Simulation summary

Task: estimate the r²SCAN+rVV10 result for cubic LiMg$_8$Cu$_8$Sn$_4$Ge$_4$ (space group F-43m, #216).
Answer: computed energy band gap 0.00 eV

Q: What does r²SCAN give for tetragonal VCr$_2$Si$_6$ (space group I4/mmm, #139)?
A: The computed energy band gap is 0.00 eV.